DFT results

HSE06 hybrid DFT gives Li1 Nb1 Te2 (P6_3/mmc) a formation energy of -0.8 eV/atom.
DFT-LDA gives RbHCl2 (I4/mcm) (remark: doubtful: it includes the strain energy of another functional's geometry) a formation energy of -1.5 eV/atom.
r2SCAN meta-GGA predicts that Br2 I1 K1 (R-3m) has a formation energy of -1.2 eV/atom.
PET-OMat-S (machine-learned potential) predicts that La6 S12 Te1 (R-3) has a formation energy of -1.7 eV/atom.
DFT-LDA predicts that SrGeSn2O6 (Imm2) (remark: doubtful: it includes the strain energy of another functional's geometry) has a formation energy of -2.1 eV/atom.
SCAN gives B6 Ti2 Zr1 (R-3m) (remark: doubtful: it includes the strain energy of another functional's geometry) a formation energy of -1.0 eV/atom.
HSE06 hybrid DFT gives Sc2ZrZnN (P4/mmm) (remark: doubtful: it includes the strain energy of another functional's geometry) a formation energy of -1.0 eV/atom.
SCAN+rVV10 predicts that Ni1 Pt1 S4 (C2/m) (remark: doubtful: it includes the strain energy of another functional's geometry) has a formation energy of -0.5 eV/atom.
LAK predicts that Mo1 Ru2 Zr3 (P4/mmm) (remark: doubtful: it includes the strain energy of another functional's geometry) has a formation energy of -0.5 eV/atom.
vdW-DF2 gives Se2 Te2 Ti1 Zr1 (P3m1) a formation energy of -1.0 eV/atom.
MACE-MPA-0 (machine-learned potential) predicts that Sc2SbO2 (I4/mmm) has a formation energy of -2.7 eV/atom.
r2SCAN+D3(BJ)-ATM gives Sc2O (I41/amd) a formation energy of -2.2 eV/atom.